Simulation summary

When the (0001) surface of BaPb3 (R-3m) (14.3 Å film) is calculated with r2SCAN, the mean distance to the nearest neighbour is 3.370 Å, the distance between the film's outermost nuclei is 11.27 Å and the shortest distance between two atoms is 3.176 Å. We ran r2SCAN+rVV10 on a two-dimensional (2D) nanosheet of Cr₂NbSe₆ (#12) (1 layer) and found that its mean distance to the nearest neighbour is 2.508 Å, its height between the outermost atoms is 3.224 Å, its lattice constant a is 3.498 Å and its lattice constant b is 17.98 Å. When the (10-10) surface of IrNi (R-3m) (6.1 Å film) is calculated with r2SCAN, the mean distance to the nearest neighbour is 2.488 Å, the distance between the film's outermost nuclei is 5.087 Å and the shortest distance between two atoms is 2.449 Å. We ran r2SCAN on a (010) slab of NbSi₂C₃ (#44) (9.7 Å film) and found that its mean distance to the nearest neighbour is 1.871 Å, its distance between the film's outermost nuclei is 8.277 Å and its shortest distance between two atoms is 1.769 Å. When a film with its surfaces parallel to the (110) planes of RhMg₂ (about 11 Å thick, with Al for the outermost Mg) is calculated with PBEsol, the mean distance to the nearest neighbour is 2.574 Å, the height between the outermost atoms is 8.729 Å and the distance from a replaced site to the nearest atom of the rest of the film is 2.513 Å. When a (110) slab of Ge₂STe (#11) (6.6 Å film) is calculated with HSE06, the mean distance to the nearest neighbour is 2.551 Å, the distance between the film's outermost nuclei is 6.259 Å and the shortest distance between two atoms is 2.400 Å. We ran r2SCAN+D3(BJ) on a two-dimensional (2D) nanosheet of PtHfSe₃Te (#12) (2 layers) and found that its mean distance to the nearest neighbour is 2.571 Å, its height between the outermost atoms is 9.629 Å and its mean spacing of the layers is 6.436 Å. When a (001) slab of NaCl-type gadolinium bismuthide (15.7 Å film) is calculated with PBEsol, the mean distance to the nearest neighbour is 3.113 Å, the distance between the film's outermost nuclei is 12.84 Å and the shortest distance between two atoms is 3.064 Å.